Calculated properties

| Compound | System | Method | Remark | Segregation energy from a substitutional site in bulk Cu (negative if bound) [eV] |
|---|---|---|---|---|
| Zn at the Σ13 (431)[-111] symmetric tilt grain boundary in fcc Cu | substituting for Cu 3.1 Å from the boundary plane, one solute atom per 0.98 nm² | r2SCAN | this method missed its lab check | -0.06 |